Computed values

r2SCAN+U run on GdVₓTi₁₋ₓO₃ (x = 0.375) (space group Pnma), disordered solid solution finished: enthalpy of formation = -3.44 eV/atom
r2SCAN+rVV10 run on CrBa₅N₅ (space group C2/m) finished: enthalpy of formation = -0.99 eV/atom
r2SCAN+rVV10 run on PbSe₁₋ₓSₓ (x = 0.111) (space group Fm3̄m), disordered solid solution finished: enthalpy of formation = -0.67 eV/atom
DFT (r2SCAN) run on CoAs (space group Pnma) finished: enthalpy of formation = -0.19 eV/atom; vs measured: formation enthalpy = -56.9 kJ/mol, or -0.295 eV/atom
r2SCAN+rVV10 run on Fe₃La₂ (space group P3̄m1) finished: enthalpy of formation = 0.16 eV/atom
r2SCAN+U run on CaVₓSn₁₋ₓO₃ (x = 0.375) (space group Pnma), disordered solid solution finished: enthalpy of formation = -2.70 eV/atom
r2SCAN+rVV10 run on CaS₂O₆ (space group R3) finished: enthalpy of formation = -1.88 eV/atom
r2SCAN+rVV10 run on Cr3Te4 (space group C2/m) finished: enthalpy of formation = -0.46 eV/atom